First-principles data

hexagonal close-packed Mo was studied in MEAM (force field) (remark: doubtful: it relaxed to a cell whose proportions differ from the given one's by over 8%), where its total energy with respect to the body-centered cubic phase equals 119.9 meV atom⁻¹.
Zr (Ibam) was studied in MACE-MPA-0 (machine-learned potential), where its total energy with respect to the body-centered cubic phase equals -60.64 meV atom⁻¹.
Within PBE+D3(BJ), K (Fm-3m) (remark: doubtful: it includes the strain energy of another functional's geometry) is found to have a total energy with respect to the body-centered cubic phase of -2.19 meV atom⁻¹.
omega-Ta (P6/mmm) was studied in EAM (force field), where its total energy with respect to the body-centered cubic phase equals 147.8 meV atom⁻¹.
Within MACE-MPA-0 (machine-learned potential), hcp Nb is found to have a total energy with respect to the body-centered cubic phase of 286.7 meV atom⁻¹.
Within TPSS, hcp Fe (P63/mmc) (remark: doubtful: it includes the strain energy of another functional's geometry) is found to have a total energy with respect to the body-centered cubic phase of 251.8 meV atom⁻¹.
hcp Cs was studied in PET-OMat-S (machine-learned potential), where its total energy with respect to the body-centered cubic phase equals -5.80 meV atom⁻¹.
Within PBEsol+D3(BJ), fcc In is found to have a total energy with respect to the body-centered cubic phase of -15.88 meV atom⁻¹.
4H-Ag was studied in GFN1-xTB (tight binding), where its total energy with respect to the body-centered cubic phase equals -35.99 meV atom⁻¹.
Cu (Fm-3m) was studied in PBE (remark: doubtful: it includes the strain energy of another functional's geometry), where its total energy with respect to the body-centered cubic phase equals -38.57 meV atom⁻¹.
Within MACE-MPA-0 (machine-learned potential), face-centered cubic Na is found to have a total energy with respect to the body-centered cubic phase of -1.69 meV atom⁻¹.
Within GFN1-xTB (tight binding), hcp Ti is found to have a total energy with respect to the body-centered cubic phase of -132.4 meV atom⁻¹.